Computed values

Stillinger-Weber (force field) run on rhombohedral Zn4CdS2Se3 (space group R3m) finished: bulk modulus = 71 GPa
SevenNet-l3i5 (machine-learned potential) run on tetragonal CoFe2LaC (space group P4/mmm) finished: bulk modulus = 196 GPa